Formula	System	Theory	Remark	Activation barrier from reactants adsorbed at infinite separation [eV]
reaction Mo(CH2CHCH2)Cp(CO)2* + O* → Mo(CH2CHCH)Cp(CO)2* + OH* on Mo(110)	-	RPBE//rev-vdW-DF2	-	1.78
*CH3CHC(O)CHCHCHCH + *O → *CH2CHC(O)CHCHCHCH + *OH on Ni(111)	-	optB88-vdW//rev-vdW-DF2	the same calculation in rev-vdW-DF2 missed its lab check; close to its periodic image, so may depend on the cell's size	1.17
reaction Rh(MeCp)* + H* → Rh* + MeCpH* on Rh(211)	MeCpH: 1-methylcyclopentadiene	rev-vdW-DF2	this method missed its lab check; the saddle is only one stage's, and another may be higher; the barrier may be too low, as DFT didn't follow the whole path; DFT didn't follow the whole path	1.46
adsorbed SiH4 + adsorbed Cl → adsorbed SiH3 + adsorbed HCl on Si-terminated C54-TiSi2(111)	-	RPBE//rev-vdW-DF2	a pose with a barely broken bond is lower	1.26
*N2H4 + *F → *NH2NH + *HF on Ir(111)	-	RPBE//rev-vdW-DF2	a lower minimum lies just before the saddle; the top lies below the separated reactants or products	-0.20
the reaction ScBr3* + Al* → ScBr2* + AlBr* on Al/Sc-terminated Al3Sc(111)	-	optB88-vdW//rev-vdW-DF2	the same calculation in rev-vdW-DF2 missed its lab check	0.98
the reaction CH2C(CH)CH2O* + O* → CH2C(C)CH2O* + OH* on Ru(10-15)	-	r2SCAN+rVV10//rev-vdW-DF2	the same calculation in rev-vdW-DF2 missed its lab check	1.25
surface reaction Ta(NH2)Cl5(ads) + H(ads) → Ta(NH2)Cl4(ads) + HCl(ads) on N-terminated ε-TaN(10-11)	-	rev-vdW-DF2	this method missed its lab check; only an estimate, as no saddle converged; a reactant or product has no intact minimum	3.53